Simulation summary

compound; symmetry; system; method; remark; result
oxygen interfacial diffusion at the coincidence-lattice interface of Rh(111) against N-terminated WC-type TaN(0001); -; matched at 16:13 surface cells, rotated by 13.9°, TaN strained by 1.5% and 1.5%; DFT (r2SCAN); "this method missed its lab check; an idealized interface"; "oxygen interstitial migration energy in the [-101] direction 1.35 eV; oxygen interstitial migration energy in the [1-21] direction 1.35 eV"
amorphous In-Zn oxide (In:Zn = 1:5); -; "O atom (bonded to 3 Zn; to 4 Zn without the defect; 1.54 Å from the defect) at interstitial H (charge +1; as a hydroxyl; nearest metals Zn at 2.2 Å, Zn at 2.4 Å, Zn at 2.5 Å, Zn at 2.6 Å and Zn at 3.0 Å)"; HSE06 on r2SCAN geometries; "such values missed their lab check; a learned potential made the glass; includes a lasting rearrangement of the glass; the sign means little, as η is near 1"; ¹⁷O C_Q 2.43 MHz
Ti(CH3)Cl3 + N2H4 → Ti(NH2NH)Cl3 + CH4 (gas-phase protonolysis); -; -; r2SCAN-D4//ωB97X-D3(BJ); the same calculation in ωB97M-V missed its lab check on transition metals' reaction enthalpies; enthalpy change from reactants to products at 298 K -164.0 kJ mol⁻¹
wurtzite ZnS with Mg on 4.17% of the cation sites; -; stress-free, one quasi-random Zn46Mg2S48 cell, uniform polarization reversal through the layered hexagonal structure; r2SCAN+rVV10; -; "transition-state cell volume normalised by the number of cation sites 39.15 Å3; c/a ratio in the transition-state geometry 1.464; calculated energy band gap (at the transition state) 1.9 eV"
wurtzite GaN; -; Ru-on-Ga substitution (Ru_Ga), charge +2, spin 1/2, about Cs symmetry, nucleus: Ru with 4 N at 1.88 to 1.93 Å, part of the defect and with the most spin; hybrid DFT (HSE06); "transition-metal guests' couplings missed their lab check; the orbital term is left out, and may be large"; "weakest principal component of the ruthenium-101 hyperfine interaction -6.04 MHz; principal component of the ruthenium-101 hyperfine interaction with the second-largest magnitude 79.5 MHz; ¹⁰¹Ru A-tensor eigenvalue with the largest absolute value 86.8 MHz; core-polarization part of the isotropic ¹⁰¹Ru hyperfine coupling 18.3 MHz"
excess Rh atom in non-crystalline Zn2SiO4; -; charge 0, mean over cells' lowest sites; HSE06 on r2SCAN geometries; "not checked against measurements; a learned potential made the glass; the glass settled further in some cells"; solution energy relative to an isolated Rh atom -2.07 eV
hydroxylated (0001) slab of hexagonal La2O3 (OH coverage: 10.0 nm⁻²); -; "O atom (in CH4AlO; bonded to H and Al, and to La of the surface; accepting 2 H bonds from O) of the adsorbed product of the step O-AlMe2* + H2O → O-AlMe(OH)* + CH4 (earlier: AlMe3 monomer binds at O-H and loses Me as CH4), coverage 0.83 per nm²"; HSE06 ΔSCF on r2SCAN+rVV10 geometries; "its lab check passed, but had no case like this; one of several forms of this termination; the surface is metastable, as it has a lower form; the substrate's O line converged slowly; the product may have lower forms; a little less sure, as it converged slowly"; XPS chemical shift of O 1s from the substrate component 3.87 eV
the reaction Zn(C2H5)Cl* → Zn(C2H5)* + Cl* on Ni(111); -; -; harmonic transition-state theory on r2SCAN+rVV10//rev-vdW-DF2; "the same calculation in rev-vdW-DF2 missed its lab check on barriers; no saddle, as the path falls straight to the products; a reactant or product has no intact minimum"; log10(k_rev/s⁻¹) at 300 °C, per site at unit coverages 8.0
monoclinic HfO2; -; W–vacancy defect pair (W_Hf–V_O), on the O site with 3 Hf neighbours at a mean 2.08 Å, net spin 3 μB at charge -1 and 2 μB at charge -2; DD-r2SCAN + one-dimensional multiphonon theory with HSE06 coupling; "the spin is unsure; the carrier changes its orbital on the way; from an extrapolated curve; other routes probably dominate; such values missed their lab check badly, and real capture can be far faster"; direct nonradiative multiphonon electron capture cross section at T = 300 K, initial charge state -1 2.5e-18 cm²
Si vacancy defect near the (111) Si/SiO2 interface; -; 8.0 Å into the Si from interface 1, at a site bonded to 4 Si, Fermi level at the VBM of Si, against Si; HISS; "one site in one model; a nearby site is lower; a lower state of another sort isn't counted; not checked against measurements"; ΔE_f, charge state -1 5.69 eV
a single Mn adatom at a close-packed step of Ta(110); -; -; transition-state theory on PBEsol; "the same calculation in r2SCAN+rVV10 missed its lab check on barriers; functionals disagree on its spin"; "hopping rate per path along the step edge, at its foot, at 25 °C 130000 s⁻¹; hopping rate per path along the step edge, at its foot, at 100 °C 3.9e+06 s⁻¹; hopping rate per path along the step edge, at its foot, at 250 °C 2e+08 s⁻¹; hopping rate per path along the step edge, at its foot, at 400 °C 1.8e+09 s⁻¹"
bixbyite Y2O3; -; Al–O defect pair (Al_Y–O_i), in its lowest form at each charge; DFT (r2SCAN); not checked against measurements; "lowest principal elastic dipole moment at charge +2 and E_F = E_v (positive sign: defect expands the lattice) -9.2 eV; second-largest principal value of the elastic dipole tensor P_ij at q = +2 with the Fermi level at the valence band edge (positive sign for expansion) -5.1 eV; maximum eigenvalue of the elastic dipole tensor P_ij for q = +2 and E_F = E_VBM (positive = expansive) 3.9 eV"
gaseous Ru(CO)4(py); -; name: tetracarbonyl(pyridine)ruthenium; G0W0@ωB97X-D3(BJ)//ωB97X-D3(BJ); not checked against measurements; "ionization energy of occupied level 1, counted from the highest, degenerate levels grouped 7.4 eV; ionization energy of occupied level 2, counted from the highest, degenerate levels grouped 7.6 eV; ionization energy of occupied level 3, counted from the highest, degenerate levels grouped 9.2 eV; ionization energy of occupied level 4, counted from the highest, degenerate levels grouped 10.6 eV; ionization energy of occupied level 5, counted from the highest, degenerate levels grouped 11.6 eV; ionization energy of occupied level 6, counted from the highest, degenerate levels grouped 12.0 eV"
reaction Al(EtCp)Cl2* → AlCl2* + (EtCp)* on Al-terminated NiAl(100); -; -; RPBE//rev-vdW-DF2; an adsorbate's ring lies on the surface, and has nearly left its metal; intrinsic activation energy of the surface step, from the adsorbed reactant 0.02 eV
WSe2 6-layer with stacking sequence AbA/BcB/CaC/BcB/CaC/AbA; -; sites lettered from the bottom, anions in capitals; rev-vdW-DF2; not checked against measurements; "in-plane lattice parameter a constrained to the monolayer value 3.299 Å; potential step (top vacuum minus bottom vacuum) -160.5 mV; out-of-plane 2D polarisation (positive upwards) -1.421 pC/m"
substitutional Co on Si sites at the (011) twin boundary of MnP-type NiSi; -; substituting for Si 2.0 Å from the boundary plane, one solute atom per 0.66 nm²; DFT (r2SCAN); not checked against measurements; ΔE_seg from a substitutional site in bulk NiSi (negative = attractive) 0.16 eV
a-In–Ga–Zn–O with cation ratio In:Ga:Zn = 2:1:3; -; "O atom (bonded to 1 In, 1 Ga and 1 Zn; to 1 In, 1 Ga and 2 Zn without the defect; 3.36 Å from the defect) at an O vacancy (charge +2; the missing O was bonded to 2 In and 1 Zn; nearest metals Zn at 2.3 Å, In at 2.3 Å, In at 2.8 Å, In at 3.1 Å and In at 3.2 Å)"; DFT (r2SCAN); "not checked against measurements; a learned potential made the glass; without the cell's charged background, about 0.2 eV higher per unit of positive charge; with the core hole its sign may differ"; "initial-state O 1s core-level binding energy shift relative to the O average in the defect-free film 0.45 eV; defect-induced initial-state shift in the O 1s binding energy of the same atom -0.13 eV"
amorphous In-Ga oxide (In:Ga = 1:5); -; O atom (bonded to 3 Ga at 1.82 to 1.90 Å) (the lower in coupling of 2 such), defect-free, quenched sample 4; DFT (r2SCAN); "such values missed their lab check; a learned potential made the glass"; "¹⁷O C_Q 3.89 MHz; quadrupole asymmetry parameter η 0.57"
non-crystalline InGaZnO4 formed by cooling at 3 kelvin per picosecond; -; "Ga atom (bonded to 4 O; 3.60 Å from the defect) at an O vacancy with one H 2.4 Å away (charge -1; as H on metal; the missing O was bonded to 2 Ga and 1 Zn; the metals nearest to the vacant site are Zn at 1.4 Å, Ga at 1.4 Å, Ga at 2.0 Å, Zn at 3.4 Å and Zn at 3.7 Å)"; HSE06 on r2SCAN geometries; "such values missed their lab check; a learned potential made the glass; it may ionize in a larger cell; metals trap two of the electrons, and in HSE06 such forms are almost never as stable as charge +1"; ⁷¹Ga quadrupole coupling constant (C_Q) 31.2 MHz
O(2×1)/Mo(110) with threefold-hollow adsorption at θ_O = 0.5; -; "surface Mo atom (bonded to O and 10 Mo, and to O of the adsorbate; 1.0 Å below the adsorbate-free surface's top heavy atom) beside intact adsorbed tricarbonyl(1,3-cyclohexadiene)ruthenium, coverage 0.89 per nm²"; RPBE ΔSCF on r2SCAN+rVV10 geometries; "its lab check passed, but had no case like this; a bond of the surface opens"; "Mo 3d5/2 BE (vs. E_F, one-point calibration to experiment) 228.23 eV; XPS chemical shift of Mo 3d5/2 from the substrate component 0.33 eV"
cristobalite-like GeSe2; I-42d, No. 122; Ir-on-Ge substitution (Ir_Ge); hybrid DFT (HSE06); -; "nearest-neighbour Ir–Se distance, charge state +1 2.31 Å; Ir dopant offset from the lattice site at q = +1 0.02 Å; nearest-neighbour Ir–Se distance, charge state 0 2.33 Å; Ir dopant offset from the lattice site at q = 0 0.18 Å; nearest-neighbour Ir–Se distance, charge state -1 2.34 Å; Ir dopant offset from the lattice site at q = -1 0.44 Å"
a single Cr adatom on Pt(111); -; -; DFT-PBEsol; the same calculation in r2SCAN+rVV10 missed its lab check on metal adatoms; adsorption energy referenced to the isolated gas-phase atom (negative if bound) -3.829 eV
NbB2; P6/mmm; neutral Nb vacancy, removed Nb referred to the pure element; r2SCAN+rVV10 on rescaled r2SCAN geometries; "not checked against measurements; the real crystal is probably full of vacancies, unlike this ideal one"; defect formation energy 1.5 eV
H-terminated Ge(111) (one H per surface Ge atom); -; etch step (*Ge)GeBr3 + HF(g) + H2O(g) → *GeH + GeBr3F(g) + H2O(g) (HF breaking the last Ge-Ge back bond, with H2O as the proton's relay), 1.25 nm² cell; r2SCAN+rVV10; its k-points omit Γ, so the gap may be too wide; "vacuum-aligned HOMO level of the starting slab -5.28 eV; lowest unoccupied level of the slab relative to the vacuum level before reaction -3.79 eV; highest occupied energy level of the slab relative to vacuum after the reaction step and removal of any gaseous product -4.69 eV"